Computed values

ZnGeCSe (11-20) in R3m, No. 160, thickness t = 5.3 Å by vdW-DF2 (remark: doubtful: it includes the strain energy of another functional's geometry) -> surface energy 0.4 J/m²
K2NiF4-type CrSr₂O₄ (001), thickness t = 6.4 Å by PET-OMat-S (machine-learned potential) -> surface energy 0.5 J/m²
B2 cesium chloride (110), thickness t = 11.5 Å by TPSS (remark: doubtful: it includes the strain energy of another functional's geometry) -> surface energy 0.1 J/m²
zinc-blende cadmium selenide (110), thickness t = 8.8 Å by MS2 (remark: doubtful: it includes the strain energy of another functional's geometry) -> surface energy 0.3 J/m²
TaNb in Cmmm, (100) surface, 9.8 Å film by PBEsol -> surface energy 2.7 J/m²
Cd₅SSe₄ (100) in Imm2, No. 44, thickness t = 4.3 Å by r²SCAN -> surface energy 0.3 J/m²
SnZnHf₄ (010) in C2/m, No. 12, thickness t = 3.6 Å by PBEsol -> surface energy 1.9 J/m²
anatase hafnium dioxide (100), thickness t = 4.0 Å by MACE-MPA-0 (machine-learned potential) -> surface energy 0.9 J/m²
NiRuGe₂ (001) in P2₁, No. 4, thickness t = 14.2 Å by PBE (remark: doubtful: it includes the strain energy of another functional's geometry) -> surface energy 1.7 J/m²
Al₃Co₃Ti₂ (11-20) in R3m, No. 160, thickness t = 4.1 Å by PET-OMat-S (machine-learned potential) -> surface energy 1.4 J/m²
WHfO₄ (010) in Pmmm, No. 47, thickness t = 10.3 Å by MACE-MPA-0 (machine-learned potential) -> surface energy 1.0 J/m²
PbSi₂ (11-20) in P3m1, No. 156, thickness t = 4.2 Å by rev-vdW-DF2 (remark: doubtful: it includes the strain energy of another functional's geometry) -> surface energy 0.7 J/m²
Li2TaSbO6 in R-3, (11-20) surface, 10.4 Å film by PBE -> surface energy 1.2 J/m²
B3 magnesium selenide (110), thickness t = 12.6 Å by r²SCAN -> surface energy 0.5 J/m²
PbSnSTe in R3m, (11-20) surface, 8.6 Å film by PBEsol -> surface energy 0.3 J/m²
B1 titanium monocarbide (110), thickness t = 9.2 Å by PBE -> surface energy 3.6 J/m² [experimental value: TiC (Fm-3m): mean surface energy = 1.19 J/m² (polycrystal)]
ε-Cu3Sn in Pmmn, (100) surface, 6.4 Å film by PET-OMAD-S (machine-learned potential) -> surface energy 1.0 J/m²
In3Al2NAs4 in R3m, (010) surface, 4.0 Å film by PBE+D4 (remark: doubtful: it includes the strain energy of another functional's geometry) -> surface energy 0.6 J/m²
InCuSSe (11-20) in P3m1, No. 156, thickness t = 6.0 Å by PBE (remark: doubtful: it includes the strain energy of another functional's geometry) -> surface energy 0.2 J/m²
4H-elemental silver (0001), thickness t = 7.0 Å by PET-OMat-S (machine-learned potential) -> surface energy 0.7 J/m² [experimental value: Ag (Fm-3m): mean surface energy = 1.14 J/m² (crystal-vapour)]
HfTiN in Cmmm, (100) surface, 10.4 Å film by SevenNet-0 (machine-learned potential) -> surface energy 1.7 J/m²
CdZn3S2Se2 in P3m1, (11-20) surface, 4.0 Å film by revPBE (remark: doubtful: it includes the strain energy of another functional's geometry) -> surface energy 0.2 J/m²
hexagonal close-packed iridium (11-20), thickness t = 4.1 Å by PBE -> surface energy 2.7 J/m²
Al₂Cu₂Pt (001) in C2/m, No. 12, thickness t = 8.9 Å by r²SCAN -> surface energy 1.6 J/m²